DFT results

Zn₂CaF₆ (space group P3̄1m), at 300 K / r2SCAN meta-GGA / frequency below which heat is carried in 100 nm grains (50%) 77 cm-1 / frequency below which heat is carried in 100 nm grains (90%) 215 cm-1
Sc₂MnNiO₆ (space group P2₁/c) / r2SCAN+U / mean on site force constant (Ni) 233 N/m / mean on site force constant (Mn) 486 N/m / mean on site force constant (Sc) 215 N/m / mean on site force constant (O) 214 N/m